[r²SCAN and r²SCAN+rVV10] FeSn2(CN)6 [#147]: ω_LO,max = 2136 1/cm
[r²SCAN] TlSrVO4 [P212121]: ω_LO,max = 893 1/cm
[PBEsol+U] BaCuO2 [#63]: ω_LO,max = 608 1/cm
[r²SCAN+U and HSE06] Sr4V4O11 [#6]: ω_LO,max = 788 1/cm
[r²SCAN] Al5P3S3 [#25]: ω_LO,max = 555 1/cm
[r²SCAN] Y3IrO6 [R-3]: ω_LO,max = 647 1/cm
[r²SCAN] Ga8O5(BO4)(BO3)3 [#8]: ω_LO,max = 1393 1/cm
[r²SCAN and r²SCAN+rVV10] Sn2P2Se6 [#7]: ω_LO,max = 470 1/cm
[r²SCAN+U and HSE06] SrV2F6 [P-31m]: ω_LO,max = 517 1/cm
[r²SCAN] Au2S [Pn-3m]: ω_LO,max = 399 1/cm
[r²SCAN and r²SCAN+rVV10] ordered Hg0.5Zn0.5Se [#8]: ω_LO,max = 233 1/cm
[r²SCAN] Sr6CdSn(BO3)6 [#148]: ω_LO,max = 1367 1/cm
[r²SCAN] Ge7Si25 [#1]: ω_LO,max = 506 1/cm
[r²SCAN and r²SCAN+rVV10] Cs2AgVS4 [#70]: ω_LO,max = 479 1/cm
[r²SCAN] ordered Ga0.5Al0.5F3 [#148]: ω_LO,max = 750 1/cm
[r²SCAN] CuAlTeS [#9]: ω_LO,max = 450 1/cm
[r²SCAN+U and HSE06] LiFeP2O7 [#4]: ω_LO,max = 1257 1/cm
[r²SCAN] BaZnBe2(BO3)2F2 [#147]: ω_LO,max = 1381 1/cm
[r²SCAN+rVV10 and HSE06] CuTa2F12 [#2]: ω_LO,max = 746 1/cm
[r²SCAN and r²SCAN+rVV10] Ba3SiS5 [Pnma]: ω_LO,max = 577 1/cm
[r²SCAN and r²SCAN+rVV10] Ga7Te10 [#155]: ω_LO,max = 246 1/cm
[r²SCAN+U and HSE06] GdNi(SO4)(OH)3 [#62]: ω_LO,max = 3637 1/cm
[r²SCAN] AlNb3(AsO4)6 [#146]: ω_LO,max = 1050 1/cm
[r²SCAN] Mg5SeS4 [I4/mmm]: ω_LO,max = 406 1/cm
[r²SCAN] RbVO2(SO4)·3H2O [P21]: ω_LO,max = 3704 1/cm
[r²SCAN] Zn3TeS2 [#9]: ω_LO,max = 330 1/cm
[r²SCAN] RbF·H2O [#62]: ω_LO,max = 3339 1/cm
[r²SCAN] K3Na2LiTeO6 [#9]: ω_LO,max = 673 1/cm
[r²SCAN+U and HSE06] MgVF6 [#2]: ω_LO,max = 751 1/cm
[r²SCAN] TeO3 [#62]: ω_LO,max = 889 1/cm
[r²SCAN] Cs2Al2O(AsO4)2 [#2]: ω_LO,max = 1078 1/cm
[r²SCAN] ordered In0.5Al0.5F3 [#148]: ω_LO,max = 725 1/cm